{"compound": "Sr₂CaPt₇B₂", "space_group": "R3̄m, rhombohedral", "method": "r²SCAN", "bulk modulus [GPa]": 144}
{"compound": "Ca₂AlRuO₆", "space_group": "C2/m, monoclinic", "method": "r²SCAN", "bulk modulus [GPa]": 192}
{"compound": "Pd₂CuAg", "space_group": "P4/mmm, tetragonal", "method": "r²SCAN", "bulk modulus [GPa]": 153}
{"compound": "Mn2CoIr", "space_group": "I-4m2", "method": "r²SCAN", "bulk modulus [GPa]": 157}
{"compound": "Y₃Rh₃In₂Sn", "space_group": "Amm2, orthorhombic", "method": "r²SCAN", "bulk modulus [GPa]": 109}
{"compound": "La₂Pd₅Ge", "space_group": "I4mm, tetragonal", "method": "r²SCAN", "bulk modulus [GPa]": 78}
{"compound": "Sc4NiRh2", "space_group": "R-3m", "method": "r²SCAN", "bulk modulus [GPa]": 110}
{"compound": "Ca3MgP", "space_group": "P21/m", "method": "r2SCAN+rVV10", "bulk modulus [GPa]": 32}
{"compound": "Mg6Sb2PN", "space_group": "Fm-3m", "method": "r²SCAN", "bulk modulus [GPa]": 69}
{"compound": "Ca₅Al₅Bi", "space_group": "P6̄m2, hexagonal", "method": "r²SCAN", "bulk modulus [GPa]": 43}
{"compound": "La₃Zn₈", "space_group": "Immm, orthorhombic", "method": "r²SCAN", "bulk modulus [GPa]": 65}
{"compound": "MgCdZn₂S₄", "space_group": "I4̄2m, tetragonal", "method": "r²SCAN", "bulk modulus [GPa]": 68}
{"compound": "Sb4O2S3", "space_group": "P-1", "method": "r2SCAN+rVV10", "bulk modulus [GPa]": 19}
{"compound": "Hf2Ni2GaSb", "space_group": "I-42d", "method": "r²SCAN", "bulk modulus [GPa]": 143}
{"compound": "Ba4LaS5", "space_group": "I4/m", "method": "r2SCAN+rVV10", "bulk modulus [GPa]": 53}
{"compound": "AuSiAs", "space_group": "C2", "method": "r²SCAN", "bulk modulus [GPa]": 86}
{"compound": "Mg₄Pt₇Si₆", "space_group": "Im3̄m, cubic", "method": "r²SCAN", "bulk modulus [GPa]": 161}
{"compound": "La₂NiZrS₅", "space_group": "Cmc2₁, orthorhombic", "method": "r²SCAN", "bulk modulus [GPa]": 87}
{"compound": "ScPt₆Sn", "space_group": "P4/mmm, tetragonal", "method": "r²SCAN", "bulk modulus [GPa]": 219}
{"compound": "LaYPt₄In₂", "space_group": "P6̄m2, hexagonal", "method": "r²SCAN", "bulk modulus [GPa]": 120}
{"compound": "La₂Ru₂GaSn", "space_group": "Cm, monoclinic", "method": "r²SCAN", "bulk modulus [GPa]": 73}
{"compound": "ScPt₂Zn", "space_group": "P4/mmm, tetragonal", "method": "r²SCAN", "bulk modulus [GPa]": 169}
{"compound": "Ta6Mo", "space_group": "R-3m", "method": "r²SCAN", "bulk modulus [GPa]": 211}
{"compound": "C₆H₆LiNO₄", "space_group": "P2₁/c, monoclinic", "method": "r2SCAN+rVV10", "bulk modulus [GPa]": 25}
{"compound": "PrEuCuS₃", "space_group": "Pnma, orthorhombic", "method": "r²SCAN", "bulk modulus [GPa]": 71}
{"compound": "NbMo₄", "space_group": "C2/m, monoclinic", "method": "r²SCAN", "bulk modulus [GPa]": 253}
{"compound": "TaW6Mo5", "space_group": "Immm", "method": "r²SCAN", "bulk modulus [GPa]": 291}
{"compound": "Mn₃GeCl₈", "space_group": "R3̄m, rhombohedral", "method": "r2SCAN+U+rVV10", "bulk modulus [GPa]": 23}
{"compound": "Al3O3(PO4)", "space_group": "R3m", "method": "r²SCAN", "bulk modulus [GPa]": 188}
{"compound": "C₁₄H₁₂CoN₄", "space_group": "C2/c, monoclinic", "method": "r2SCAN+rVV10", "bulk modulus [GPa]": 17}
{"compound": "LaIr₂SnGe", "space_group": "P4/nmm, tetragonal", "method": "r²SCAN", "bulk modulus [GPa]": 146}
{"compound": "La₄Rh₂Ag₅", "space_group": "P2/m, monoclinic", "method": "r²SCAN", "bulk modulus [GPa]": 64}